DFT results

InGaZnO$_4$ in the amorphous state, In atom (bonded to 4 O and 1 H; to 5 O without the defect; 2.41 Å from the defect) at an O vacancy holding one H (charge +1; as H on metal; the missing O was bonded to 1 In, 1 Ga and 1 Zn; nearest metals Ga at 1.8 Å, Zn at 2.1 Å, In at 2.4 Å, Zn at 3.0 Å and Ga at 3.5 Å)
functional: HSE06 on r2SCAN geometries
remark: such values missed their lab check, which had only other elements; a learned potential made the glass; includes a lasting rearrangement of the glass
quadrupole coupling constant C_Q of ¹¹⁵In: -364 MHz

amorphous indium gallium zinc oxide with an atomic ratio of In:Ga:Zn = 2:1:1, In atom (bonded to 5 O at 2.08 to 2.19 Å) (the lower in coupling of 2 such), quenched structure 1, no defects
functional: r2SCAN with semicore states
remark: such values missed their lab check, which had only other elements; a learned potential made the glass
quadrupole coupling constant C_Q of ¹¹⁵In: -232 MHz

amorphous In-Zn-O with In:Zn = 5:1, In atom (bonded to 5 O and 1 H; to 6 O without the defect; 1.99 Å from the defect) at an O vacancy holding one H (charge +1; as H on metal; the missing O was bonded to 4 In and 1 Zn; nearest metals Zn at 1.9 Å, In at 2.4 Å, In at 2.6 Å, In at 2.8 Å and In at 2.8 Å)
functional: r2SCAN
remark: such values missed their lab check, which had only other elements; a learned potential made the glass
quadrupole coupling constant C_Q of ¹¹⁵In: 201 MHz
asymmetry η$_Q$ of the quadrupole coupling tensor: 0.83

amorphous In-Zn-O with In:Zn = 2:1, In atom (bonded to 5 O at 2.11 to 2.19 Å), quenched structure 2, no defects
functional: HSE06 on r2SCAN geometries
remark: such values missed their lab check, which had only other elements; a learned potential made the glass; the sign means little, as η is near 1
quadrupole coupling constant C_Q of ¹¹⁵In: 53 MHz

amorphous indium gallium zinc oxide with an atomic ratio of In:Ga:Zn = 2:2:1, In atom (bonded to 5 O at 2.09 to 2.27 Å) (the higher in coupling of 2 such), quenched structure 7, no defects
functional: HSE06 on r2SCAN geometries
remark: such values missed their lab check, which had only other elements; a learned potential made the glass
quadrupole coupling constant C_Q of ¹¹⁵In: 345 MHz

amorphous indium gallium zinc oxide with an atomic ratio of In:Ga:Zn = 3:1:2, In atom (with a share of the trapped electrons; neighbours O at 2.07, 2.22 and 2.39 Å; nearest metal Zn at 2.75 Å; 1.7 Å from the defect) at an O vacancy (charge 0; the missing O was bonded to 1 In, 2 Ga and 1 Zn; nearest metals In at 1.7 Å, Ga at 2.0 Å, Zn at 2.1 Å, Ga at 2.2 Å and In at 3.7 Å)
functional: r2SCAN
remark: such values missed their lab check, which had only other elements; a learned potential made the glass; it may ionize in a larger cell
quadrupole coupling constant C_Q of ¹¹⁵In: -417 MHz
asymmetry η$_Q$ of the quadrupole coupling tensor: 0.51

amorphous indium gallium zinc oxide with an atomic ratio of In:Ga:Zn = 3:1:1, In atom (bonded to 5 O; 3.57 Å from the defect) at interstitial H (charge -1; as a hydroxyl; nearest metals In at 2.4 Å, In at 2.5 Å, In at 2.9 Å, Ga at 2.9 Å and Ga at 3.3 Å)
functional: LAK on r2SCAN geometries
remark: such values missed their lab check, which had only other elements; a learned potential made the glass; metals trap two of the electrons, and in HSE06 such forms are almost never as stable as charge +1
quadrupole coupling constant C_Q of ¹¹⁵In: 145 MHz

amorphous In-Ga-Zn oxide (In:Ga:Zn = 10:1:1), In atom (bonded to 6 O; 2.57 Å from the defect) at interstitial H (charge -1; as H on metal; nearest metals In at 1.9 Å, In at 2.2 Å, In at 2.6 Å, In at 3.2 Å and In at 3.3 Å)
functional: LAK on r2SCAN geometries
remark: such values missed their lab check, which had only other elements; a learned potential made the glass; usually not the lowest form at this charge
quadrupole coupling constant C_Q of ¹¹⁵In: 122 MHz

amorphous indium gallium zinc oxide with an atomic ratio of In:Ga:Zn = 4:1:1, In atom (bonded to 5 O; to 6 O without the defect; 2.89 Å from the defect) at interstitial H (charge -1; as H on metal; nearest metals In at 1.8 Å, In at 2.5 Å, In at 2.9 Å, Zn at 3.3 Å and Zn at 3.5 Å)
functional: LAK on r2SCAN geometries
remark: such values missed their lab check, which had only other elements; a learned potential made the glass; usually not the lowest form at this charge; includes a lasting rearrangement of the glass
quadrupole coupling constant C_Q of ¹¹⁵In: 361 MHz

In$_2$O$_3$ in the amorphous state, In atom (with a share of the trapped electrons; neighbours O at 2.05, 2.10, 2.24 and 2.38 Å; nearest metal In at 2.89 Å; 2.71 Å from the defect) at interstitial H (charge -1; as a hydroxyl; nearest metals In at 2.7 Å, In at 2.7 Å, In at 2.8 Å, In at 3.0 Å and In at 3.1 Å)
functional: LAK on r2SCAN geometries
remark: such values missed their lab check, which had only other elements; a learned potential made the glass; it may ionize in a larger cell; metals trap two of the electrons, and in HSE06 such forms are almost never as stable as charge +1
quadrupole coupling constant C_Q of ¹¹⁵In: 237 MHz
asymmetry η$_Q$ of the quadrupole coupling tensor: 0.30

amorphous indium gallium zinc oxide with an atomic ratio of In:Ga:Zn = 2:1:2, In atom (with a share of the trapped electrons; neighbours O at 2.16, 2.24, 2.24, 2.29 and 2.43 Å; nearest metal Zn at 2.66 Å; 2.57 Å from the defect) at interstitial H (charge -1; as a hydroxyl; nearest metals Zn at 2.5 Å, In at 2.6 Å, Ga at 2.6 Å, Zn at 2.6 Å and Zn at 2.7 Å)
functional: r2SCAN
remark: such values missed their lab check, which had only other elements; a learned potential made the glass; it may ionize in a larger cell; metals trap two of the electrons, and in HSE06 such forms are almost never as stable as charge +1; the sign means little, as η is near 1
quadrupole coupling constant C_Q of ¹¹⁵In: -251 MHz
asymmetry η$_Q$ of the quadrupole coupling tensor: 0.94